formula & symmetry & functional & magnetization M [μB per atom] \\
\hline
ZrTi$_2$N$_3$ & P3$_1$12, no. 151 & r²SCAN & 0.00 \\